First-principles data

We ran MS-B86bl on PdTi2Si2 [P4/mbm, no. 127] and found that its average DOS within approximately ±0.4 eV of the Fermi level is 0.538 states/eV per atom. We ran DFT (r2SCAN) on As_Pt in L12 Ni3Pt [Pm-3m, no. 221] (site fraction 1/8) and found that its average DOS within approximately ±0.4 eV of the Fermi level is 1.009 states/eV per atom, its net spin magnetization integrated over the cell is 21.49 μB and its max. atomic spin moment ms is 0.884 μB. We ran DFT (r2SCAN) on AlIr2Ca2 [Immm, no. 71] and found that its average DOS within approximately ±0.4 eV of the Fermi level is 0.447 states/eV per atom. We ran MS-PBEl on neutral Sr_Rh (site 3 of 3) in Rh4YSr2Sb3 [P-4m2, no. 115] (supercell size: 30 atoms) (remark: doubtful: the average over energy may be far from the value at the Fermi level itself, and can even change the other way) and found that its average DOS within approximately ±0.4 eV of the Fermi level is 0.564 states/eV per atom. We ran r²SCAN+rVV10 on 4Hc-tantalum diselenide and found that its average DOS within approximately ±0.4 eV of the Fermi level is 0.634 states/eV per atom. We ran DFT (r2SCAN) on neutral V_In (4-fold site) in In6Ag3Ba2 [P31m, no. 157] (supercell size: 33 atoms) and found that its average DOS within approximately ±0.4 eV of the Fermi level is 0.496 states/eV per atom. We ran DFT (r2SCAN) on neutral V_Se (site 3 of 7) in Mo3TaSe7Te [Cm, no. 8] (supercell size: 24 atoms) and found that its average DOS within approximately ±0.4 eV of the Fermi level is 0.231 states/eV per atom. When a neutral Sc vacancy (14-fold site) in Y2Sc2O [P4/mmm] (30-atom cell) is calculated with HISS, the average DOS within approximately ±0.4 eV of the Fermi level is 0.753 states/eV per atom. We ran TM on S_O in AuBaO2 [P63/mmc, no. 194] (site fraction 1/16) and found that its average DOS within approximately ±0.4 eV of the Fermi level is 1.108 states/eV per atom. We ran hybrid DFT (HSE06) on neutral V_Ba (9-fold site) in Sc3Ba4O10 [I4/mmm, no. 139] (supercell size: 34 atoms) and found that its average DOS within approximately ±0.4 eV of the Fermi level is 0.758 states/eV per atom. When WVNb2C3 [R3m, no. 160] is calculated with WC, the average DOS within approximately ±0.4 eV of the Fermi level is 0.417 states/eV per atom. We ran DFT (r2SCAN) on Cl_I in ZrIBr2 [Ama2, no. 40] (site fraction 1/8) (remark: doubtful: the cells may differ in a second way, such as a distortion that only some of them made, so their differences needn't come from the stated change) and found that its average DOS within approximately ±0.4 eV of the Fermi level is 0.302 states/eV per atom.